DFT results

At the r2SCAN+rVV10 on rescaled rev-vdW-DF2 geometries level, B in place of one Si atom in the top plane of the Si/Ti-terminated C54-TiSi2(131) surface (lattice parameters a < b < c, B moves off the lattice site on relaxation) (remark: the same calculation in rev-vdW-DF2 missed its lab check on pure metals) shows an E$_{subst}$ for B replacing Si, with μ(B) = E(BH$_3$, gas) − (3/2)E(H$_2$, gas) and μ(Si) = E(solid Si) per atom of -0.18 eV and a solute segregation energy (zero at the corresponding site 4.6 Å deep, negative where this site is more stable) of -0.90 eV. At the rev-vdW-DF2 level, In in place of one Mo atom 4.4 Å below the Mo(110) surface (remark: this method missed its lab check on pure metals) shows an E$_{subst}$ for In replacing Mo, with μ(In) = E(InH$_3$, gas) − (3/2)E(H$_2$, gas) and μ(Mo) = E(solid Mo) per atom of -1.10 eV. According to rev-vdW-DF2, a single As-for-Ni substitution 1.7 Å under the mixed Ni–Si termination of NiSi(111) (axes chosen so that b < a < c) (remark: this method missed its lab check on pure metals; metastable, as the impurity lies over 1 eV lower away from the site) has a substitution energy of As for Ni (As referenced to gas-phase AsH$_3$ minus 3/2 H$_2$, Ni to ferromagnetic bulk Ni) of 1.70 eV. According to rev-vdW-DF2, a single Cu-for-Mo substitution 2.3 Å deep in the Mo/Si-terminated (110) slab of tetragonal MoSi$_2$ (remark: this method missed its lab check on pure metals) has a substitution energy E$_{sub}$ (Cu on the Mo site, elemental solid reference states) of 2.91 eV and a solute segregation energy (zero at the corresponding site 4.6 Å deep, negative where this site is more stable) of -0.19 eV. According to BEEF-vdW on rescaled rev-vdW-DF2 geometries, W substituting for one Rh atom at a depth of 3.7 Å in Rh(100) (remark: the same calculation in rev-vdW-DF2 missed its lab check on pure metals) has a substitution energy E$_{sub}$ (W on the Rh site, elemental solid reference states) of -0.82 eV.